Simulation summary

- magnesium aluminum selenide (Mg2Al2Se5) in P-3m1, pressure: 2 GPa: rev-vdW-DF2 electron effective mass 0.17 mₑ
- LiLuNiPb intermetallic in F-43m, (001) plane strained biaxially by +0.5%: DFT (PBEsol) hole effective mass mh* harmonically averaged over directions 0.238 mₑ, total energy per atom referenced to zero strain 0.407 meV atom⁻¹, mean in-plane normal stress in the tension-positive convention 0.767 GPa
- PtIr5Al6 intermetallic in Cmmm: PET-OMat-S (machine-learned potential) arithmetic mean of the Voigt and Reuss shear moduli 105.1 GPa, Young's modulus (Voigt–Reuss–Hill average) 271.5 GPa, Poisson's ratio (Voigt–Reuss–Hill average) 0.292, longitudinal sound speed in the polycrystalline material 5.221 km s⁻¹, polycrystalline shear wave velocity 2.831 km s⁻¹, elastic-constant Debye temperature TD 391.0 K
- tin tungsten oxide (SnW2O8) in P-3m1: HSEsol calculated lowest direct bandgap 5.650 eV
- HgLi2AcBi2 intermetallic in P-3m1: HSE06 hybrid DFT D(E) averaged from about 0.2 eV below to about 0.2 eV above EF 0.335 states/eV per atom
- 1T-TiSe2: r2SCAN+D3(BJ) D(E) averaged from about 0.2 eV below to about 0.2 eV above EF 0.222 states/eV per atom, average Fermi velocity 3.231 10⁵ m/s
- LiTaOsSn intermetallic in F-43m: optB88-vdW V/N 16 Å3/atom
- MoTiSe2Te2 in P3m1, pressure: 1.5 GPa: rev-vdW-DF2 D(E) averaged from about 0.2 eV below to about 0.2 eV above EF 0.437 states/eV per atom
- ZrAg3 intermetallic in Pm-3m, using the VAg3 cell parameters: HSE06 hybrid DFT calculated band gap 0.0 eV
- In3Al2B3P8 in P222: MS2 V/N 18 Å3/atom
- La2Al2Ge in Cmcm: DFT (PBEsol) ΔEf -0.6 eV atom⁻¹
- tin lead selenide (SnPb2Se3) in P-3m1: LAK V/N 31 Å3/atom